Calculated properties

dissociation of adsorbed HCOOH into HCOO* and H* on Ru(10-15) bearing 1.2 2,3-dimethyl-1,3-butadiene per nm², 1.69 nm² cell, dmbd: 2,3-dimethylbutadiene by RPBE//rev-vdW-DF2 (remark: the clean surface's cell may differ in width) => transition-state energy relative to that on the clean surface, both referenced to the gas phase -0.04 eV